First-principles data

Formula	System	Method	Mean Bader charge of Sc [e]	Mean Bader charge of Hf [e]	Mean Bader charge of Mo [e]	Mean Bader charge of O [e]
polar orthorhombic (Pca21) HfO2 with Sc on 12.5% of the cation sites and Mo on 6.25% of the cation sites	unstressed, disorder represented by a single Hf26Sc4Mo2O64 quasirandom cell	r2SCAN+rVV10	2.13	2.73	2.84	-1.33